Within r²SCAN + T-matrix and Boltzmann transport, tellurium substituting for carbon in 4H-SiC (space group P6$_{3}$mc) (1×10²⁰ cm⁻³ defects of charge +2 on quasi-cubic C sites of the 4H lattice, mean over crystal directions, ignoring scattering by free carriers) (remark: this method missed its lab check on dopants that give free carriers; the defect's scattering is probably a little low) is found to have a κ$_{L}$ at 200 K of 204 W/(m K), a κ$_{L}$ at 400 K of 110 W/(m K) and a κ$_{L}$ at 600 K of 79.6 W/(m K).